Computed values

Crystal & Case & Functional & Remark & Result \\
\hline
gas-phase reaction SeH(OiPr) → SeH(OH) + propene & - & CCSD(T)//PBE0-D3(BJ) & not checked against measurements & ΔH‡ (298 K), one step 238.0 kJ mol⁻¹ \\
gas-phase reaction InMe2(NHiPr) → InMe2(NH2) + propene & - & PBE0-D3(BJ) & not checked against measurements & ΔH‡ (298 K), one step 258.4 kJ mol⁻¹; ΔS^‡ for one step at 298 K, 1 bar 2 J/(mol K) \\
gas-phase reaction SbH2(OtBu) → SbH + tBuOH & - & ωB97M-V//PBE0-D3(BJ) & not checked against measurements; the products need a change of spin & ΔH‡ (298 K), one step 193.4 kJ mol⁻¹; one-step activation free energy at 298 K and 1 bar 193 kJ mol⁻¹; one-step activation free energy at 500 K and 1 bar 193 kJ mol⁻¹; one-step activation free energy at 700 K and 1 bar 193 kJ mol⁻¹ \\
ligand redistribution HfCl4(g) + SiH(CH3)3(g) → HfHCl3(g) + SiCl(CH3)3(g) & - & PBE0-D3(BJ)//ωB97X-D3(BJ) & not checked against measurements; the saddle lies below the separated products & 298 K activation enthalpy for the singlet channel measured from the separated-reactant asymptote 84.2 kJ mol⁻¹ \\
gas-phase reaction AsH2(OiPr) → AsH + iPrOH & - & ωB97M(2)//PBE0-D3(BJ) & not checked against measurements; the products need a change of spin & ΔH‡ (298 K), one step 207.6 kJ mol⁻¹ \\
gas-phase reaction Hhfac → CF3CCC(CF3)O + H2O & Hhfac: hexafluoroacetylacetone (enol), hfac: hexafluoroacetylacetonate & r²SCAN+rVV10//PBE0-D3(BJ) & the same calculation in ωB97M-V missed its lab check on main-group barriers & enthalpy of activation at 298 K for a single step 354.0 kJ mol⁻¹ \\
gas-phase reaction SiMeCl3 + HF → SiMeFCl2 + HCl & - & CCSD(T)//PBE0-D3(BJ) & not checked against measurements; the barrier from the reactants' complex may be much higher & one-step activation enthalpy at 298 K relative to the separated reactants 126.6 kJ mol⁻¹ \\
gas-phase protolysis RhCp(CO)2 + HCOOH → Rh(HCOO)(CO)2 + CpH & - & PBE0-D3(BJ)//ωB97X-D3(BJ) & the same calculation in ωB97M-V missed its lab check on activation energies; part of the path wasn't followed, so the barrier may be higher & 298 K activation enthalpy for the singlet channel measured from the separated-reactant asymptote 82.2 kJ mol⁻¹ \\